DFT results

compound; symmetry; theory; B0 [GPa]
trigonal Al6AsP2Sb3; P3m1; SevenNet-l3i5 (machine-learned potential); 61
tetragonal Mg2Ni3W; P4/mmm; GGA-PBEsol; 135
trigonal In2MgRh3; P-3m1; GGA-PBEsol; 163
LaRuNiP2; I-4m2; MACE-MPA-0 (machine-learned potential); 106
TaNi2Si2; I4/mmm; GGA-PBEsol; 218
trigonal As6GaIn5; P31m; GGA-PBEsol; 57
tetragonal ordered Cs0.5K1.5Se; P-4m2; GGA-PBEsol; 16
Mg4AgPt3Sb4; P-43m; PET-OMAD-S (machine-learned potential); 84
rhombohedral Cd2Mg5Se7; R3m; r²SCAN; 50
trigonal LaO6PZr; P312; MACE-MPA-0 (machine-learned potential); 141
orthorhombic Ba4Cl5P; Immm; GGA-PBEsol; 27
Fr2NaH3; I4/mmm; GGA-PBEsol; 10
cubic F6RaRb; Pm-3; GGA-PBEsol; 29
tetragonal BaGaPtZn2; I4mm; GGA-PBEsol; 69
monoclinic CaO6Ta2; C2/m; PET-OMAD-S (machine-learned potential); 101
monoclinic Al5AsGaP5; Cm; GFN1-xTB (tight binding); 69